First-principles data

V$_{2}$Ni (space group Fmmm) | DFT-r2SCAN | volume 12.1 Å³/atom
La3AlO (space group Pm-3m) | DFT-r2SCAN | volume 25.5 Å³/atom